Simulation summary

## ZnVGe in P4/nmm
r2SCAN meta-GGA results
density of states within about 0.2 eV of the Fermi level: 0.493 states/eV per atom
Drude plasma energy (mean over directions): 3.910 eV
Drude plasma energy (in the basal plane): 4.419 eV
Drude plasma energy (along c): 2.610 eV
resistivity times mean free path, ρλ (mean over directions): 14.29 10⁻¹⁶ Ω m²
resistivity times mean free path, ρλ (in the basal plane): 11.74 10⁻¹⁶ Ω m²

## Au2TiF6 in P-31m
AM05 results
mean electron mass: 0.74 electron masses